According to DFT-r2SCAN, CaV₂Ga₄ [I4/mmm] has a unit-cell parameter a of 6.649 angstrom and a c-axis length of 5.140 angstrom. According to DFT-r2SCAN, HfPdSi [P31m] has a unit-cell parameter a of 6.588 angstrom and a c-axis length of 3.855 angstrom.